crystal, symmetry, case, functional, result
Ga4PtCa, "Cmcm, #63", -, r2SCAN+rVV10, net magnetic moment μ 0.00 μB per atom
MoNb2Ti3, "P21/m, #11", -, r²SCAN, atomic volume 17.0 Å³ per atom
Co3Mn2Si, "Cmmm, #65", (010) surface, r²SCAN, CO adsorption energy (r2SCAN) -2.01 eV; ΔE_C* (r2SCAN) 1.27 eV; r²SCAN adsorption energy difference ΔE_C − ΔE_CO 3.28 eV
Zn8Ir4Ca, "I4/mmm, #139", -, r²SCAN, density 10.86 g/cm³; energy above the convex hull of competing phases -2 meV/atom; cohesive energy per atom 3.62 eV per atom; Fermi-level density of states 0.33 per eV per atom
AlCd2CuTe4, "I-42m, #121", neutral vacancy on the Cu sublattice (VCu), r2SCAN+rVV10, change in total cell magnetization due to one vacancy 0.00 μ_B
SnZnCuAgTe4, "I-4, #82", (112) surface, r²SCAN, surface energy γ 0.35 J m⁻²
NbTi2C3, "P-3m1, #164", -, r²SCAN, shear modulus G 207 GPa; tensile modulus 497 GPa
ReGaGe, P4/nmm, -, r²SCAN, atomic volume 14.4 Å³ per atom